Task: estimate the HSE06@PBE result for rock-salt BaSe in Fm-3m, #225.
Answer: theoretical smallest direct gap 2.979 eV
When BaSe (Fm-3m) is measured, the smallest direct gap is 3.66 eV (NaCl type, single crystal, 2 K, direct gap at X point).

Q: What does DFT (PBEsol) give for Au2 Co1 Cu1 in C2/m, #12 (+2.25% shear strain between [100] and [010])?
A: The density of states within about 0.2 eV of the Fermi level is 1.009 states/eV per atom, the mean Fermi velocity is 2.639 10⁵ m/s, the spin polarisation near the Fermi level is -72.32 %, the largest spin moment on one atom is 1.725 μB, the energy relative to the unstrained cell is 1.079 meV/atom and the shear stress is 1.030 GPa.

Q: What does DFT (PBEsol) give for a two-dimensional crystal of S2 W1 (+1% biaxial strain in its plane)?
A: The mean distance to the nearest neighbour is 2.406 Å, the height between the outermost atoms is 3.113 Å, the shortest distance from W to its first shell of neighbours is 2.406 Å and the longest distance from W to its first shell of neighbours is 2.406 Å.

Q: What does DFT (LDA) give for hcp Al in P63/mmc (+1.5% shear strain between [1-100] and [11-20]) (remark: without LO-TO splitting)?
A: The top optical phonon is 313 cm-1.